- Mg2PbS3 (11-20) surface [No. 164], 5.7 Å film: r²SCAN+D3(BJ) (remark: doubtful: it includes the strain energy of another functional's geometry) γ_surf 0.99 J/m^2
- Cs4CaF5 (001) surface [No. 87], 9.0 Å film: SevenNet-l3i5 (machine-learned potential) γ_surf 0.07 J/m^2
- BaMgS2 (010) surface [No. 59], 12.5 Å film: PET-OMat-S (machine-learned potential) γ_surf 0.45 J/m^2
- Hf6PtP2 [P-62m], (10-10) surface, 12.7 Å film: r2SCAN γ_surf 1.71 J/m^2
- Ta8Ru (110) surface [No. 139], 13.8 Å film: MS-B86bl (remark: doubtful: it includes the strain energy of another functional's geometry) γ_surf 2.67 J/m^2
- AuCuF6 (010) surface [No. 14], 11.0 Å film: vdW-DF2 (remark: doubtful: it includes the strain energy of another functional's geometry) γ_surf 0.50 J/m^2
- BaMg2Sn2 (100) surface [No. 129], 9.7 Å film: PET-OMAD-S (machine-learned potential) γ_surf 0.65 J/m^2
- Pd5Se (010) surface [No. 12], 10.8 Å film: r²SCAN+D3(BJ) γ_surf 1.53 J/m^2